Calculated properties

* N vacancy near the interface of Si3N4 on the polar faces of Al0.25Ga0.75N, a-Si3N4/Al0.25Ga0.75N(000-1) N-face, interface 2, 4.0 Å into the a-Si3N4, site bonded to 3 Si: TASK (remark: one site in one model; the same calculation in HSE06 missed its lab check) effective electron correlation energy, U_eff, of the defect in charge state +1 2.65 eV